Calculated properties

Q: What does r2SCAN-D4//ωB97X-D3(BJ) give for the gas-phase dissociative ionization e⁻ + CH3CF2CH3 → CH3CF2CH2 + H⁺ + 2 e⁻ (parent molecule: 2,2-difluoropropane)?
A: The thermochemical threshold energy at 0 K is 17.82 eV.

Q: What does ωB97M-V//ωB97X-D3(BJ) give for the process HfCl$_{3}$(NCO)(g) + e⁻ → HfCl$_{2}$(NCO)(g) + Cl⁺(g) + 2e⁻ (remark: not checked against measurements)?
A: The thermochemical threshold energy at 0 K is 18.26 eV.

Q: What does ωB97M-V//ωB97X-D3(BJ) give for the gas-phase dissociative ionization e⁻ + TeH(SH) → Te(SH)⁺ + H + 2 e⁻ (remark: not checked against measurements; a ground state's spin is unsure)?
A: The thermochemical threshold energy at 0 K is 11.10 eV.

Q: What does PBE0-D3(BJ)//ωB97X-D3(BJ) give for the gas-phase dissociative ionization e⁻ + GaCl(OMe) → GaCl + OCH3⁺ (rearranged) + 2 e⁻ (remark: not checked against measurements)?
A: The thermochemical threshold energy at 0 K is 8.75 eV.

Q: What does r2SCAN-D4//ωB97X-D3(BJ) give for the gas-phase dissociative electron attachment e⁻ + n-C6H14 → nPr⁻ + nPr (parent molecule: hexane) (remark: not checked against measurements)?
A: The thermochemical threshold energy at 0 K is 3.53 eV.

Task: estimate the PBE0-D3(BJ)//ωB97X-D3(BJ) result for the process NbFCl$_{3}$(g) + e⁻ → NbCl$_{3}$(g) + F⁺(g) + 2e⁻ (remark: not checked against measurements).
Answer: thermochemical threshold energy at 0 K 22.91 eV

Task: estimate the CCSD(T)//ωB97X-D3(BJ) result for ReO$_{3}$⁻ formation through loss of neutral NH$_{2}$ in DEA to gaseous ReO$_{3}$(NH$_{2}$) (remark: not checked against measurements; some of this molecule's thresholds have a large triples correction).
Answer: thermochemical threshold energy at 0 K 0.44 eV

Q: What does CCSD(T)//ωB97X-D3(BJ) give for the gas-phase ion-pair formation e⁻ + SbEtCl2 → SbEtCl⁺ + Cl⁻ + e⁻ (remark: not checked against measurements)?
A: The thermochemical threshold energy at 0 K is 7.76 eV.

Task: estimate the PBE0-D3(BJ)//ωB97X-D3(BJ) result for the gas-phase dissociative ionization e⁻ + GeCl3Br → GeCl2Br⁺ + Cl + 2 e⁻ (remark: not checked against measurements).
Answer: thermochemical threshold energy at 0 K 12.05 eV

Task: estimate the B2GP-PLYP-D3(BJ)//ωB97X-D3(BJ) result for the gas-phase dissociative electron attachment e⁻ + InMe(NH2) → In(NH2) + CH3⁻ (remark: not checked against measurements).
Answer: thermochemical threshold energy at 0 K 0.74 eV

Task: estimate the PBE0-D3(BJ)//ωB97X-D3(BJ) result for the gas-phase dissociative electron attachment e⁻ + ZnEt(OH) → Zn(OH)⁻ + C2H5 (remark: not checked against measurements).
Answer: thermochemical threshold energy at 0 K 1.38 eV

Q: What does B2GP-PLYP-D3(BJ)//ωB97X-D3(BJ) give for the reaction TeCl(NCO)(g) + e⁻ → Te(NCO)⁺(g) + Cl(g) + 2e⁻ (remark: not checked against measurements)?
A: The thermochemical threshold energy at 0 K is 11.15 eV.